Simulation summary

According to DFT-r2SCAN, V2La5KO13 [C2/m] has an effective hole mass parallel to b of 1.3 m_e and a hole effective mass at 6° from the a axis of 24 m_e.

At the r2SCAN+U level, strontium manganese trioxide [P63mc] shows an effective mass of holes in the a–b plane of 1.7 m_e and a hole effective mass along the c axis of 2.9 m_e.

At the r2SCAN+rVV10 level, ZnAg2GeTe4 [I-4] shows an effective mass of holes in the a–b plane of 0.47 m_e and a hole effective mass along the c axis of 0.24 m_e.

At the DFT-r2SCAN level, Tl6Si2O7 [P-3] shows an effective mass of holes in the a–b plane of 0.80 m_e and a hole effective mass along the c axis of 7.8 m_e.

At the r2SCAN+rVV10 level, C4H8N2OS [P21/c] shows an effective hole mass parallel to b of 11 m_e and a hole effective mass along the c axis of 12 m_e.

At the r2SCAN+rVV10 level, SrAgCsCl4 [P21/m] shows an effective hole mass parallel to b of 0.80 m_e, a hole effective mass at 9° from the a axis of 14 m_e and a hole effective mass at 9° from the c* axis of 44 m_e.

At the DFT-r2SCAN level, Au2Sr4BaO8 [I4/mmm] shows an effective mass of holes in the a–b plane of 1.4 m_e and a hole effective mass along the c axis of 3.5 m_e.

At the DFT-r2SCAN level, Lu4Sr3O9 [R3] shows an effective mass of holes in the a–b plane of 6.4 m_e and a hole effective mass along the c axis of 1.4 m_e.

At the DFT-r2SCAN level, ReNd3O7 [Cmcm] shows a hole effective mass along the c axis of 1.6 m_e, a hole effective mass along [100] of 7.5 m_e and an effective hole mass parallel to b of 10 m_e.

At the r2SCAN+rVV10 level, C15H8F2O [Pmn21] shows an effective hole mass parallel to b of 19 m_e.

At the r2SCAN+U level, CrInBi2O6 [P21/c] shows a hole effective mass at 5° from the c* axis of 1.6 m_e, an effective hole mass parallel to b of 2.9 m_e and a hole effective mass at 5° from the a axis of 4.2 m_e.

At the r2SCAN+rVV10 level, NpCs3S4 [Cmmm] shows a hole effective mass along the c axis of 1.2 m_e.